When tin replacing silicon (Sn_Si) in CoSi₂ (cobalt disilicide) (Fm3̄m) is calculated with r²SCAN (remark: not checked against measurements), the E_f − E_f,min for Sn sites, Co-rich limit bounded by zero native defect formation energy is 0.00 eV, the E_f − E_f,min for Sn sites, Si-rich limit bounded by zero native defect formation energy is 0.00 eV and the formation energy above that of the most favorable Sn site, for chemical potentials at the middle of their allowed range is 0.00 eV.
We ran r²SCAN on tin replacing titanium (Sn_Ti) in TiSi₂ (titanium disilicide) (Fddd) (a < b < c axis setting) (remark: not checked against measurements) and found that its E_f − E_f,min for Sn sites, Ti-rich limit bounded by zero native defect formation energy is 4.25 eV, its E_f − E_f,min for Sn sites, Si-rich limit bounded by zero native defect formation energy is 0.00 eV and its formation energy above that of the most favorable Sn site, for chemical potentials at the middle of their allowed range is 1.51 eV.